Simulation summary

Within RPBE, TaN (WC-type), defect-free bulk (normal tension on (0001) at 0 K, lateral lattice clamped, no shear, smallest repeating cell (slip-free)) (remark: not checked against measurements) is found to have an ideal tensile strength (the highest normal stress) of 100.7 GPa. gaseous SbCl2(NEtMe)⁺ (doublet, cation of: dichloro(ethylmethylamido)antimony) was studied in ωB97X-D3(BJ) (remark: the ion is at best metastable), where its shortest Sb-Cl distance (center to ligand) equals 2.289 Å, its longest Sb-Cl distance (center to ligand) equals 2.297 Å, its Sb-N distance equals 2.174 Å, its Cl-Sb-Cl angle equals 98 degrees, its smallest Cl-Sb-N angle equals 87 degrees and its largest Cl-Sb-N angle equals 93 degrees. Within TASK, La on Si's site with added H near the interface of nitrided SiO2 on the polar faces of 4H-SiC (2.9 Å into the 4H-SiC from interface 1, the Si face, (0001), of 4H-SiC against nitrided SiO2) (remark: one site in one model; shallow levels aren't counted) is found to have a stable charge with the Fermi level at the VBM of 4H-SiC of 1 e and a stable charge with the Fermi level at the CBM of 4H-SiC of -1 e. Within r2SCAN with half a core hole, an O atom (neighbours Ga at 1.89 Å (which has 3 O), Zn at 1.93 Å (4 O), In at 2.11 Å (5 O); 3.18 Å from the defect) at an O vacancy (charge 0; the missing O was bonded to 2 In, 1 Ga and 1 Zn; nearest metals Zn at 1.7 Å, Ga at 1.7 Å, In at 2.6 Å, In at 3.0 Å and In at 3.7 Å) in amorphous In-Ga-Zn oxide (In:Ga:Zn = 3:2:1) (remark: such values missed their lab check; a learned potential made the glass) is found to have a shift of the onset of the O K-edge absorption (relative to the same atom without the defect) of -0.55 eV and a shift of the centroid of the O K-edge absorption (relative to the same atom without the defect) of -0.04 eV. Within transition-state theory on ωB97M-V//r2SCAN+rVV10 with a CCSD(T) cluster correction, the etch step (*O)3SiF + HF(g) + H2O(g) → (*O)2SiF2 + *OH + H2O(g) (HF breaking the Si-O back bond, with H2O as the proton's relay; biaxially strained by +4%) on SiO2(101) (α-cristobalite) with a surface hydroxyl density of 4.9 nm⁻² in the form of single silanols (1.76 nm² slab cell) (remark: r2SCAN+rVV10 missed its lab check on barriers) is found to have a log10 of the rate constant of crossing the barrier in s⁻¹ (from the adsorbed state, 25 °C) of -7.4, a log10 of the rate constant of crossing the barrier in s⁻¹ (from the adsorbed state, 250 °C) of 0.7 and a log10 of the rate constant of crossing the barrier in s⁻¹ (from the adsorbed state, 600 °C) of 5.0. Within DFT (r2SCAN), an O atom (bonded to 4 In; 3.49 Å from the defect) at an O vacancy (charge 0; the missing O was bonded to 3 In and 1 Zn; nearest metals In at 1.6 Å, Zn at 1.8 Å, In at 2.0 Å, In at 2.9 Å and In at 3.7 Å) in non-crystalline In-Zn oxide of metal composition In:Zn = 2:1 (remark: such values missed their lab check; a learned potential made the glass; includes a lasting rearrangement of the glass) is found to have a quadrupole coupling C_Q of ¹⁷O of -3.65 MHz and a field-gradient asymmetry η of 0.74. Within PBE0-D3(BJ)//ωB97X-D3(BJ), the reactant complex of the gas-phase protolysis WOCl4 + CH3CH2OH → WO(CH3CH2O)Cl3 + HCl (singlet) (remark: not checked against measurements) is found to have an enthalpy at 298 K relative to the separated reactants of -70.8 kJ/mol. The Ge_La–Ge_La center in hexagonal lanthanum oxide in P-3m1 (lowest-energy structure taken separately for each charge) was studied in DFT (r2SCAN) (remark: the pair may not be bound; not checked against measurements), where its transition level above valence band (+2/0) equals 2.14 eV, its pressure coefficient of the transition level's height above the valence band (+2/0) equals -9 meV/GPa and its pressure coefficient of the transition level's depth below the conduction band (+2/0) equals 11 meV/GPa. Within DFT (r2SCAN), polar o-Hf0.5Zr0.5O2 co-doped on the cation sublattice with Mg (6.25%) and W (6.25%) (fully relaxed (zero stress), one Hf14Zr14Mg2W2O64 SQS realization, single ferroelectric domain, Voigt axes 1 ∥ long lattice vector and 3 ∥ P counted from fluorite) (remark: not checked against measurements) is found to have a piezoelectric constant d33 of -2.1 pm/V, a piezoelectric constant d31 of -7.4 pm/V, a piezoelectric constant d32 of -1.7 pm/V, a piezoelectric constant d15 of -5.7 pm/V, a piezoelectric constant d24 of 7.7 pm/V and a piezoelectric constant d33,f of a clamped film (along c) of -4.25 pm/V. Within HISS, the F_i–Sb_Si center in diamond cubic silicon (total spin moment of 0 μB in the +2 charge state and 1 μB in the +1 charge state) (remark: one charge is never the lowest (negative U); the pair isn't bound at some charges; this method missed its lab check) is found to have a transition level above valence band (+2/+1) of 1.04 eV and a transition level below conduction band (+2/+1) of 0.38 eV. H interstitial in amorphous In-Sn-O (In:Sn = 5:1) (sample average) was studied in DD-PBE0 + transition-state theory with r2SCAN prefactors (remark: a learned potential made the glass; the activation energy is too high, to judge by measurements on In-Ga-Zn oxides), where its log10 of the defect's diffusivity in cm²/s (charge +1, at 100 °C) equals -19.3, its log10 of the defect's diffusivity in cm²/s (charge +1, at 200 °C) equals -15.6, its log10 of the defect's diffusivity in cm²/s (charge +1, at 300 °C) equals -13.2 and its log10 of the defect's diffusivity in cm²/s (charge +1, at 400 °C) equals -11.4. Within DFT-PBEsol, the band of the Al-O stretch of OH bonded to Al and Hf (mixed with the bend of OH bonded to Al and Hf; one mode per cell) at the reacting site after the step O-H* + AlMe3 → O-AlMe2* + CH4 on hydroxylated m-HfO2(-111) (2.3 terminal OH and 2.3 μ-OH per nm²) (1.3 nm² per periodic cell) (remark: such values missed their lab check in r2SCAN+rVV10; the product may have lower forms) is found to have a harmonic wavenumber of 593 cm-1. the Si3H8* → SiH3SiH2* + SiH3* step on a mixed Ni/Si-terminated NiSi(111) slab carrying 1.3 co-adsorbed iPr-amd per nm² (1.54 nm² cell, iPr-amd: N,N'-diisopropylacetamidinate) was studied in optB88-vdW//rev-vdW-DF2 (remark: the same calculation in rev-vdW-DF2 missed its lab check on clean surfaces' barriers; the layer rearranges into a higher form than its reference, and a lower one may exist; the clean surface's cell may differ in width), where its energy of the transition state less that on the clean surface, both relative to the gas equals -0.06 eV. Within B2GP-PLYP-D3(BJ)//ωB97X-D3(BJ), gaseous RhO3 (name: rhodium trioxide) (remark: this method's mean absolute error is over its lab check's limit; the double hybrid and the other functionals disagree) is found to have an adiabatic electron affinity of 4.83 eV. Within ωB97M-V/C-PCM//B3LYP-D4, attack of H2O2 on the oxidized zirconium nitride surface model ZrF3-NHZr(OH)3 in water that cleaves Zr–N and leaves O–O intact (3 additional explicit waters, etchant concentration 1 mol/L, via initial coordination of the entering group to the metal) (remark: this method missed its lab check; includes the metal's uptake of water; the metal may hold too few waters; forms with a further bridge, which can be much lower, were left out) is found to have a Gibbs energy of the product complex relative to the separated reactants (25 °C) of -283.5 kJ/mol. the loss of one H atom from adsorbed CH3CH2I to the Mo(110) surface, leaving CH3CHI* and H*, at a C6H6 precoverage of 1.7 per nm² (slab cell with a surface area of 1.75 nm²) was studied in RPBE//rev-vdW-DF2 (remark: only an estimate, as no saddle converged; a reactant or product has no intact minimum; further bonds break past the saddle), where its activation barrier from the adsorbed reactant equals 0.67 eV. Within r2SCAN+rVV10, the band of the twist of CH2 bonded to C and N (mixed with the rock of CH3 bonded to C; the lower in wavenumber of 2 such; one mode per cell) at the reacting site before the step O-SiH2(NEt2)* + H2O → O-SiH2(OH)* + HNEt2 (earlier: SiH2(NEt2)2 binds at O-H and loses NEt2 as HNEt2) on amorphous InGaZnO4 with a surface OH density of 6.9 nm⁻² (1.2 nm² per periodic cell) (remark: such values missed their lab check in r2SCAN+rVV10; one small patch, and a learned potential made the glass) is found to have a harmonic wavenumber of 1318 cm-1. As on Pb's site in rock-salt PbSe in Fm-3m (with the pure elements as reservoirs) was studied in hybrid DFT (HSE06) (remark: not checked against measurements), where its formation energy with Fermi level in mid gap equals 1.60 eV, its most stable charge with Fermi level in mid gap equals 1 e and its formation energy with Fermi level at valence band top (charge +1) equals 1.24 eV. Interstitial Au in MgAl2O4 spinel in Fd-3m (with the pure elements as reservoirs) was studied in hybrid DFT (HSE06) (remark: a lower state may be missing; an unsure finite-size correction; not checked against measurements), where its formation energy with Fermi level at valence band top (charge +5) equals 0.64 eV. Within hybrid DFT (HSE06), a Mg_Si center in beta-silicon carbide (3C polytype, charge 0, spin 1, about C3v symmetry, nucleus: Si with 4 C at 1.89 Å, 3.43 Å from the atom with the most spin, mean of 3 alike) (remark: the isotropic part lacks core polarization) is found to have an isotropic ²⁹Si hyperfine coupling a of 1.91 MHz and an axial ²⁹Si hyperfine coupling b (A∥ = a + 2b) of -0.14 MHz. Within hybrid DFT (HSE06), a Fe_Y center in cubic yttrium oxide in Ia-3 (charge +2, spin 3/2, on the Y site with 6 O at a mean 2.28 Å, about S6 symmetry, nucleus: Fe with 6 O at 1.94 Å, part of the defect and with the most spin) is found to have a net spin on the atom (in its Voronoi cell) of 3.297 electrons, a net s spin on the atom (in its PAW sphere) of 0.023 electrons, a net p spin on the atom (in its PAW sphere) of 0.037 electrons and a net d spin on the atom (in its PAW sphere) of 3.216 electrons. Within r2SCAN ΔSCF on r2SCAN+rVV10 geometries, a C atom (in C4H10Ga; bonded to 2 H, C and Ga; one of 2 alike) of reacted GaEt3 (split into C4H10ClGa (with Cl from the slab, on Cl) and C2H5 (on Ge)) on Si0.5Ge0.5(100)-(2×1), with one Cl on each dimer atom (coverage 0.82 per nm²) (remark: not checked against measurements; one random arrangement of the alloy; other products may be lower) is found to have a core-level C 1s binding-energy shift (relative to C bonded to 2 H, C and Ga in gaseous GaEt3) of -0.36 eV, an initial-state part of the C 1s shift (relative to C bonded to 2 H, C and Ga in gaseous GaEt3) of 1.06 eV and a final-state (screening) part of the C 1s shift (relative to C bonded to 2 H, C and Ga in gaseous GaEt3) of -1.42 eV. Si(OH)3-OSi(CH3)3 (cluster model of a silylated oxide or low-k film) undergoing Si-O bond cleavage by H3PO4 in water (3 additional explicit waters, etchant concentration 1 mol/L, associative mechanism, alternative to the lowest-energy path located) was studied in ωB97M-V/SMD//B3LYP-D4 (remark: this method missed its lab check), where its Gibbs energy barrier at 25 °C (largest rise from the reactants or any minimum reached first) equals 80.9 kJ/mol. A Zn atom (bonded to 4 O; 3.25 Å from the defect) at an O vacancy holding one H (charge +1; as H on metal; the missing O was bonded to 2 Ga and 2 Zn; nearest metals Ga at 2.2 Å, Zn at 2.4 Å, Ga at 2.4 Å, Zn at 2.6 Å and Ga at 3.5 Å) in non-crystalline Ga-Zn oxide of metal composition Ga:Zn = 2:1 was studied in DFT (r2SCAN) (remark: not checked against measurements; a learned potential made the glass; without the cell's charged background, about 0.2 eV higher per unit of positive charge; with the core hole its sign may differ), where its initial-state Zn 1s binding-energy shift (relative to its element's mean in the defect-free film) equals -0.12 eV and its initial-state Zn 1s binding-energy shift (relative to the same atom without the defect) equals 0.42 eV. Be substituting for Ga at an undissociated screw dislocation in GaAs (gallium arsenide) in F-43m (Burgers vector 1/2⟨110⟩, line along ⟨110⟩, core structure: glide set, reconstructed with a double period, one defect per 16.0 Å of line) was studied in DFT (r2SCAN) (remark: this method missed its lab check in Si), where its binding energy to the dislocation (positive if they attract, Fermi level 0.14 eV above the valence band) equals 0.45 eV and its binding energy to the dislocation (positive if they attract, Fermi level 0.79 eV above the valence band) equals 0.08 eV. layered hexagonal (held flat) AlN with Fe on 4.17% of the cation sites (stress-free, one quasi-random Al46Fe2N48 cell) was studied in r2SCAN+rVV10 (remark: not checked against measurements), where its energy relative to the wurtzite phase equals 213.7 meV per formula unit. Within rev-vdW-DF2, AlCl3* → AlCl2* + Cl* on Ni(111) (remark: this method missed its lab check; it probably has a faster way to split; DFT didn't follow the whole path) is found to have an activation barrier from the adsorbed reactant of 0.01 eV and an energy of the transition state relative to the gas-phase reactant of -1.81 eV. Within RPBE//r2SCAN+rVV10, the reaction HF(g) → HF(surface, split or whole) on pristine monoclinic WO3(001) slab after adding 5.5 HF per nm² as adsorbate (1.08 nm² slab cell) (remark: not checked against measurements) is found to have a mean reaction energy (from zero up to this coverage) of -0.28 eV and a mean reaction energy (from 3.7 per nm² up to this coverage) of -0.49 eV. Within RPBE//rev-vdW-DF2, TiCl4 on Al-terminated Al3Ti(110) with 7.1 preadsorbed CH3 per nm² (slab cell with a surface area of 1.4 nm²) (remark: the same calculation in rev-vdW-DF2 missed its lab check on clean surfaces; the layer has a lower arrangement that the search missed; the layer is metastable) is found to have an adsorption energy (negative if bound) of 0.15 eV. Within rev-vdW-DF2, AlCpCl2 adsorbed on Al-terminated NiAl(100) (remark: an adsorbate's ring lies on the surface, and has nearly left its metal; some starts fell apart, so it may be short-lived) is found to have a zero-point energy change on adsorption of -0.09 eV, a net Bader charge on the adsorbate of -2.92 e, a work function change on adsorption (one adsorbate per 1.0 nm²) of 0.85 eV and a highest harmonic wavenumber of the adsorbate of 2951 cm-1. Within DFT (r2SCAN), P substituting for Al at the coincidence interface of Al3Sc(111) with N-terminated WC-type TaN(0001) (areal solute density 1/0.87 nm⁻², commensurate 1:4 surface cells, θ = 0°, ε(TaN) = -1.6%, -1.6%) (remark: not checked against measurements; an idealized interface, with no sites tried inside the TaN; the conductor would break within itself first; the fracture surfaces are metastable) is found to have a free-surface segregation energy from a substitutional site in bulk Al3Sc (negative if bound) (solute on the Al3Sc fracture surface) of -1.26 eV. A Ti_In center in cubic indium phosphide in F-43m (in the q = +1 charge state) was studied in r2SCAN + T-matrix (remark: not checked against measurements; the defect's scattering is probably a little low; a charged defect's resonance can depend on the cell's size), where its lowest resonant phonon-scattering frequency (sharp or broad, from the scattering phase shifts) equals 3.0 THz.